{"formula": "Cs3Bi2Br9 (caesium bismuth bromide)", "sg": "P-3m1, #164", "case": "(0001) surface plane, against: water", "xc": "band alignment in DD-RSH-CAM (as a correction to r2SCAN+rVV10)", "remark": "the crystal distorts in a learned potential", "conduction-band margin for HER at pH 7 from DD-RSH-CAM [eV]": 1.03, "DD-RSH-CAM driving force for water oxidation at pH 7 [eV]": 1.79, "limiting overpotential available for photocatalytic splitting of neutral water from DD-RSH-CAM [eV]": 1.03}
{"formula": "MgAlON", "sg": "Pca21", "case": "(010) surface, against: water", "xc": "band alignment in DD-RSH-CAM (as a correction to r2SCAN)", "conduction-band margin for HER at pH 7 from DD-RSH-CAM [eV]": 4.09, "DD-RSH-CAM driving force for water oxidation at pH 7 [eV]": 0.32, "limiting overpotential available for photocatalytic splitting of neutral water from DD-RSH-CAM [eV]": 0.32}